r²SCAN run on NiAg5 (space group Cmmm) finished: density of states within about 0.2 eV of the Fermi energy = 0.349 states/eV per atom
r²SCAN run on Ag7Ir (space group Fm-3m), in the unit cell of IrPd7 finished: density of states within about 0.2 eV of the Fermi energy = 0.360 states/eV per atom, arithmetic mean of the Voigt and Reuss shear moduli = 57.27 GPa, VRH Young's modulus = 159.3 GPa, elastic stiffness coefficient c11 = 278.1 GPa, elastic stiffness coefficient c12 = 225.1 GPa, elastic stiffness coefficient c44 = 95.26 GPa